Within r2SCAN, rhombohedral CaN2Nb (No. 166) is found to have a ρ$_{calc}$ of 5.53 g/cm³, an energy relative to competing phases of 19 meV/atom, a cohesive energy of 5.90 eV atom⁻¹ and a density of states at the Fermi energy of 0.41 per eV per atom.

Within r2SCAN+U, CrTi$_2$O$_6$ (P$\bar{1}$) is found to have a shear modulus G of 70 GPa and a Young's modulus (Y) of 185 GPa.

Within r2SCAN+rVV10, TiTaSe (P4/nmm) is found to have a shear modulus G of 49 GPa and a Young's modulus (Y) of 119 GPa.

Within r2SCAN, Ta$_2$Mo$_2$C$_3$ (C2/m) is found to have a formation energy from the elements of -0.41 eV atom⁻¹.

Within DD-RSH-CAM with spin-orbit coupling, BaLaAlO$_4$ (P2$_1$2$_1$2$_1$) is found to have a theoretical E$_{gap}$ of 7.44 eV.

Within r2SCAN, RbNaTiO$_3$ (C2/c) is found to have an ion-clamped dielectric constant (r²SCAN) of 3.17.

MnIr5 (C2/m) was studied in r2SCAN, where its ρ$_{calc}$ equals 20.03 g/cm³, its energy relative to competing phases equals 31 meV/atom, its cohesive energy equals 6.62 eV atom⁻¹ and its density of states at the Fermi energy equals 0.86 per eV per atom.

Within HSE06, Y$_2$ScN$_3$ (C2/c) is found to have an atomic volume of 13.5 Å^3/atom.

Within r2SCAN+rVV10, Al4SnSb2Te (I-42m) is found to have an atomic volume of 29.6 Å^3/atom.

CdAsP (Pna21) was studied in the study of doping limits (r2SCAN, against HSE06's band edges), where its p-type pinning energy relative to the VBM equals -0.31 eV, its upper limit of the Fermi level under n-type doping, measured down from the CBM equals 0.03 eV and its lower of the n-type and p-type doping limits equals -0.31 eV.

Within r2SCAN, a (103) slab of Y$_3$BiTe$_2$ (Immm) is found to have a work function φ of 3.15 eV.

Ag$_3$Al (P4/nmm) was studied in r2SCAN, where its shear modulus G equals 23 GPa and its Young's modulus (Y) equals 64 GPa.